Sn2Pb3S3Se2 (R-3m, rhombohedral) by r2SCAN+SOC (remark: doubtful: the gap is so narrow that the bands may be crossed or inverted) -> calculated electronic band gap 0.10 eV
Sn2O3 (C2/m) by MACE-MPA-0+D3(BJ) (machine-learned potential) -> minimum optical phonon frequency ω_min at the Γ point (imaginary modes negative) 64.24 cm^-1
CoNiCu10 (C2/m, monoclinic) by r2SCAN+rVV10 -> formation energy from the elements 0.05 eV/atom
SnPb2CGe2 (I-4m2, tetragonal), +1.8% shear deformation between [001] and [110] by HSE -> calculated electronic band gap 0.00 eV
Nb5In (P4/mmm, tetragonal), (001)-plane biaxial strain: +3.6%, cell clamped out of plane by GGA-PBEsol -> minimum optical phonon frequency ω_min at the Γ point (imaginary modes negative) 85.39 cm^-1
In4LiI5 (R-3m, rhombohedral) by GGA-PBEsol -> minimum optical phonon frequency ω_min at the Γ point (imaginary modes negative) 25.25 cm^-1
V2CN (P-6m2, hexagonal) by HSE -> formation energy from the elements -0.78 eV/atom
Ca2InNi2 (Immm, orthorhombic) by DFT-LDA -> N(E) within ~0.2 eV of E_F 0.708 states/eV per atom
LuSc2InN (P4/mmm, tetragonal) by AM05 -> atomic volume 18.2 Å³/atom
LaPd2Cd (R-3m) by GGA-PBEsol -> bulk modulus B_0 80 GPa
HfTiNbSn (P4mm) by r²SCAN -> minimum optical phonon frequency ω_min at the Γ point (imaginary modes negative) 123.9 cm^-1
ZrPdPt7 (Fmm2) by PET-OMat-S (machine-learned potential) -> bulk modulus B_0 219 GPa
HgSn3Te3Se (Amm2, orthorhombic) by HISS (remark: doubtful) -> calculated smallest valence-to-conduction band gap at the same k-point 0.249 eV
YScIn2N4 (P4mm, tetragonal), biaxially strained by +1% in the (001) plane by vdW-DF3-opt1 -> E_strain 2.099 meV/atom, mean in-plane stress σ_∥ (positive = tensile) 2.744 GPa
NaBiHf2O6 (R3, rhombohedral), uniaxial strain ε = +2% along [11-20] by r²SCAN -> calculated electronic band gap 3.72 eV
CaThI6 (C2/m, monoclinic) by rVV10 -> bulk modulus B_0 17 GPa